Calculated properties

Crystal & Space group & Case & Method & Calculated largest energy gap near the Fermi level [eV] & Calculated energy of the lowest unoccupied state relative to the highest occupied state [eV] \\
\hline
GaAlPAs & Pmm2 & - & LDA & 1.185 & 1.185 \\
MoSSe & - & atomically thin sheet & BLYP & 1.498 & 1.498 \\